DFT results

When TiMoWSnS8 in P-1 is calculated with r2SCAN+rVV10 (remark: doubtful: it includes the strain energy of another functional's geometry), the formation energy referenced to the C2/m phases of TiMo2SnS8 and TiW2SnS8 is -1.841 meV per atom.